1. cubic perovskite BaSnO3, uniaxial [001] strain of -1.5%: revPBE (remark: doubtful: it includes the strain energy of another functional's geometry) strain energy 3.445 meV per atom
2. rhombohedral ordered Mg0.5Zn0.5O [R-3m], +1% (0001) biaxial strain: rigid-ion Morse (force field) strain energy 2.076 meV per atom, average in-plane stress (tensile positive) 3.532 GPa
3. CuSe2 [Pnnm], -0.8% biaxial strain in the (001) plane: PET-MAD-S 1.6 (machine-learned potential) strain energy 0.948 meV per atom, average in-plane stress (tensile positive) -0.983 GPa
4. hexagonal Nb4C3Si [P6_3/mmc], uniaxial [0001] strain of -3%: SevenNet-0 (machine-learned potential) strain energy 6.653 meV per atom, uniaxial stress σ (positive in tension) -5.823 GPa
5. orthorhombic ordered In0.5Ga0.5P0.5As0.5 [Pmn2_1], +1% (001) biaxial strain: GGA-PBE strain energy 1.377 meV per atom, average in-plane stress (tensile positive) 0.911 GPa
6. trigonal ordered WS1.75Se0.25 [P3m1], +0.5% (0001) biaxial strain: PET-MAD-S 1.6+D3(BJ) (machine-learned potential) strain energy 0.880 meV per atom, average in-plane stress (tensile positive) 1.550 GPa
7. rhombohedral ordered GeZr0.5Ti0.5O3 [R3m], uniaxial [0001] strain of -2.4%: SevenNet-0 (machine-learned potential) strain energy 2.347 meV per atom, uniaxial stress σ (positive in tension) -2.268 GPa
8. orthorhombic ordered Ge0.25Si0.75O2 [Cmmm], +1.6% (001) biaxial strain: PET-OMAD-S (machine-learned potential) strain energy 5.705 meV per atom, average in-plane stress (tensile positive) 6.748 GPa
9. monoclinic ordered Mg0.5Cd0.5Se0.25Te0.75 [Cm], uniaxial [001] strain of -0.8%: PET-OMAD-S+D3(BJ) (machine-learned potential) strain energy 0.193 meV per atom, uniaxial stress σ (positive in tension) -0.251 GPa
10. hexagonal Mn2CuCoGe2 [P-6m2], uniaxial [1-100] strain of +0.8%: MACE-MPA-0 (machine-learned potential) strain energy 0.450 meV per atom, uniaxial stress σ (positive in tension) 1.349 GPa
11. FeB-type TiSi [Pnma], +0.8% (010) biaxial strain: PET-MAD-S 1.6 (machine-learned potential) strain energy 1.451 meV per atom, average in-plane stress (tensile positive) 2.033 GPa
12. monoclinic ordered Hf0.25Ti0.75O2 [P2/m], (001) biaxial strain, ε_∥ = -1.5%, ε_⊥ = 0: GGA-PBEsol (remark: doubtful) strain energy 8.920 meV per atom
13. tetragonal Cu2S, uniaxial [110] strain of +0.5%: GGA-PBEsol strain energy 0.087 meV per atom, uniaxial stress σ (positive in tension) 0.411 GPa
14. orthorhombic HfTiN [Cmmm], uniaxial [001] strain of +1.2%: PET-OMat-S (machine-learned potential) strain energy 2.157 meV per atom, uniaxial stress σ (positive in tension) 4.083 GPa
15. Sb2Te3 [R-3m], +2% biaxial strain in the (0001) plane: r2SCAN+D3(BJ) strain energy 5.784 meV per atom, average in-plane stress (tensile positive) 1.398 GPa
16. gamma-TiCu [P4/nmm], +1.5% biaxial strain in the (001) plane: EAM (force field) strain energy 1.523 meV per atom, average in-plane stress (tensile positive) 1.075 GPa
17. rhombohedral ordered In0.5GaAl0.5O3 [R3], +1% (0001) biaxial strain: GGA-PBE strain energy 2.391 meV per atom, average in-plane stress (tensile positive) 4.019 GPa
18. LaTa3O9 [C2/m], +1.6% uniaxial strain along [001]: SevenNet-0 (machine-learned potential) strain energy 1.869 meV per atom, uniaxial stress σ (positive in tension) 2.640 GPa
19. trigonal InGa3Al2N6 [P3m1], (11-20) biaxial strain, ε_∥ = +2%, ε_⊥ = 0: PET-MAD-S 1.6 (machine-learned potential) strain energy 12.50 meV per atom, average in-plane stress (tensile positive) 8.230 GPa
20. cubic perovskite KNbO3, +2.25% shear deformation between [001] and [110]: GGA-PBE strain energy 1.944 meV per atom, shear stress 2.111 GPa
21. Ni3Sn2Sb2 [C2/m], +1.5% uniaxial strain along [001]: MACE-MPA-0 (machine-learned potential) strain energy 1.060 meV per atom, uniaxial stress σ (positive in tension) 1.206 GPa
22. tetragonal ordered PbZr0.5Ti0.5O3 [I4/m], -1.5% (001) biaxial strain: LDA strain energy 5.917 meV per atom, average in-plane stress (tensile positive) -4.829 GPa
23. tetragonal Ga2AlAs2Sb [I-4m2], +0.5% (001) biaxial strain: PET-MAD-S 1.6 (machine-learned potential) strain energy 0.382 meV per atom, average in-plane stress (tensile positive) 0.492 GPa
24. In2Ga3AlN6 [P3m1], +1.6% biaxial strain in the (11-20) plane: GFN1-xTB (tight binding) strain energy 3.848 meV per atom, average in-plane stress (tensile positive) 2.656 GPa